Simulation summary

Crystal & Symmetry & System & Functional & Remark & Diffusion barrier of interstitial hydrogen along the most favourable path [eV] \\
\hline
orthorhombic Nd$_{3}$FeO$_{6}$ & Cmc2$_{1}$ & - & r2SCAN+U (on a learned potential's structures, which DFT didn't relax again where its forces were small, with any size correction from that potential's own relaxations) & here with no correction for the supercell's size & 0.389 \\
kagome-staircase manganese orthovanadate & - & ion: H, by: interstitial, directions: 1 & r2SCAN+U (on a learned potential's structures, which DFT didn't relax again where its forces were small, with any size correction from that potential's own relaxations) & - & 0.46 \\
orthorhombic aluminum phosphate & Pnma & - & r2SCAN+U (on a learned potential's structures, which DFT didn't relax again where its forces were small, with any size correction from that potential's own relaxations) & - & 0.204 \\
orthorhombic scandium vanadate & Cmcm & ion: H, by: interstitial, directions: 1 & r2SCAN (on a learned potential's structures, which DFT didn't relax again where its forces were small, with any size correction from that potential's own relaxations) & - & 0.117 \\
inverse spinel Zn2SnO4 & Imma & - & r2SCAN (on a learned potential's structures, which DFT didn't relax again where its forces were small, with any size correction from that potential's own relaxations) & - & 0.202 \\
cubic holmium pyrogermanate & Fd-3m & - & r2SCAN (on a learned potential's structures, which DFT didn't relax again where its forces were small, with any size correction from that potential's own relaxations) & here with no correction for the supercell's size & 0.712 \\
B-phase vanadium dioxide & - & - & r2SCAN+U (on a learned potential's structures, which DFT didn't relax again where its forces were small, with any size correction from that potential's own relaxations) & - & 0.881 \\
ZnGaAlO4 & Imma & - & r2SCAN (on a learned potential's structures, which DFT didn't relax again where its forces were small, with any size correction from that potential's own relaxations) & - & 0.51 \\
calcite-type iron borate & - & - & r2SCAN+U (on a learned potential's structures, which DFT didn't relax again where its forces were small, with any size correction from that potential's own relaxations) & - & 0.748 \\
orthorhombic LuAP & Pnma & - & r2SCAN (on a learned potential's structures, which DFT didn't relax again where its forces were small, with any size correction from that potential's own relaxations) & - & 0.503 \\
tetragonal Sc$_{4}$HfCo$_{5}$ & P4/mmm & ion: H, by: interstitial, directions: 1 & r2SCAN (on a learned potential's structures, which DFT didn't relax again where its forces were small, with any size correction from that potential's own relaxations) & - & 0.84 \\
SrSmAl3O7 & Cmm2 & - & r2SCAN (on a learned potential's structures, which DFT didn't relax again where its forces were small, with any size correction from that potential's own relaxations) & here with no correction for the supercell's size & 0.814 \\
cubic gadolinium gallium garnet & Ia-3d & - & r2SCAN (on a learned potential's structures, which DFT didn't relax again where its forces were small, with any size correction from that potential's own relaxations) & - & 0.518 \\
tetragonal ZnV$_{2}$O$_{4}$ & I4$_{1}$/a & - & r2SCAN+U (on a learned potential's structures, which DFT didn't relax again where its forces were small, with any size correction from that potential's own relaxations) & - & 0.378 \\